Computed values

Calculations on the niobium-vacancy pair (NbZr–VO) in monoclinic ZrO2 (charge 0, spin 1/2, on the O site with 4 Zr at a mean 2.21 Å, about C1 symmetry, nucleus: Zr with 6 O at 2.03 to 2.31 Å, 3.35 Å from the atom with the most spin) with PBEsol on HSE06 geometries (remark: hardly checked against measurements for such a metal; the isotropic part lacks core polarization) yield an axial hyperfine parameter b of ⁹¹Zr (defined by A∥ = a + 2b) of 1.72 MHz.
Calculations on the lanthanum-magnesium pair (LaHf–MgHf) in ZrHfO4 [Pc] (polar orthorhombic phase, Hf and Zr in alternate (001) planes, charge 0, spin 1/2, about C1 symmetry, nucleus: Zr with 7 O at 2.05 to 2.27 Å, 2.09 Å from the atom with the most spin) with r2SCAN on HSE06 geometries (remark: a lower, rearranged state exists; the isotropic part lacks core polarization; in a test radical the isotropic part was over 25% off the all-electron value) yield an axial hyperfine parameter b of ⁹¹Zr (defined by A∥ = a + 2b) of 0.48 MHz.
With r2SCAN on HSE06 geometries, we obtain for a vacancy of O next to interstitial H in ZrSiO4 [I41/amd] (charge 0, spin 1/2, about Cs symmetry, nucleus: Zr with 7 O at 2.09 to 2.30 Å and 1 H at 2.36 Å, 3.76 Å from the atom with the most spin) (remark: hardly checked against measurements for such a metal; this charge is never the stable one; the orbital term is left out, and may be large; the isotropic part lacks core polarization; in a test radical the isotropic part was over 25% off the all-electron value) an axial hyperfine parameter b of ⁹¹Zr (defined by A∥ = a + 2b) of 7.33 MHz.